Calculated properties

We ran DFT (PBEsol) on Y₅S₄ (I4/m) and found that its net moment is 0.00 μB/atom.